DFT results

With HSE06 hybrid DFT, we obtain for Pd replacing Hf (Pd_Hf) in monoclinic HfO₂ (spin-1/2 center with charge -3 and roughly C1 symmetry) a spin population summed over all Hf atoms of 0.02 electrons, a spin population summed over all O atoms of 0.21 electrons and a spin population summed over all Pd atoms of 0.77 electrons.